| Compound | Symmetry | System | Method | Remark | Highest zone-center phonon frequency [cm-1] |
|---|---|---|---|---|---|
| Sc3GaO6 | P-3m1 | - | PBEsol | without LO-TO splitting | 669 |
| LiSrP | P-6m2 | biaxially strained by +1.2% in the (11-20) plane | PBEsol | without LO-TO splitting | 431 |